Simulation summary

Pb2SnS3, (100) film, about 8 Å thick ({110} on the underlying cubic axes), with Zn for the outermost Pb by HISS+SOC => calculated energy gap 1.45 eV
Be2SiCN4 (I-4) by DFT-HSE06 => calculated energy gap 4.97 eV
HfV2P (Cmcm) by HISS => calculated energy gap 0.00 eV
GdBiO4 (P2_1/c), (001) facet, film thickness 3.9 Å by DFT-HSE06 => calculated energy gap 1.68 eV